DFT results

We ran HSE06+D3(BJ) on the point defect Cl_Se (site 1 of 7) in Pt4Se7Te (space group P3m1, trigonal) (1 in 21) (remark: doubtful: it includes the strain energy of another functional's geometry) and found that its substitution energy is 0.79 eV.

When Pt substituting for Ni in PdNiF6 (space group R-3) (1 in 4) is calculated with SCAN+rVV10 (remark: doubtful: it includes the strain energy of another functional's geometry), the substitution energy is 3.44 eV.

We ran PET-MAD-S 1.6 (machine-learned potential) on the point defect Ga_Pd in palladium diselenide (PdSe2) (space group Pa-3, cubic) (1 in 8) and found that its substitution energy is 0.09 eV.

When the point defect Sb_Te (site 1 of 5) in Cd4Zn2STe5 (space group Cm, monoclinic) (1 in 15) is calculated with optB86b-vdW (remark: doubtful: it includes the strain energy of another functional's geometry), the substitution energy is 1.55 eV.

When P substituting for N in Ca2PtAuN (space group P4/mmm) (1 in 8) is calculated with r2SCAN+SOC (remark: doubtful: it includes the strain energy of another functional's geometry), the substitution energy is 0.81 eV.

We ran DFT-PBEsol on Au substituting for Cu (next to 8 Cu and 4 Rh) in Rh2Cu5 (space group P-1) (1 in 20) and found that its substitution energy is 0.15 eV.

When the point defect K_Ta in ditantalum silicide (Ta2Si) (space group I4/mcm, tetragonal) (1 in 16) is calculated with DFT-PBEsol, the substitution energy is 5.66 eV.

We ran DFT-r2SCAN on the point defect Hf_Zr (14-fold site) in Zr3AlN (space group Cmcm, orthorhombic) (1 in 18) and found that its substitution energy is 0.09 eV.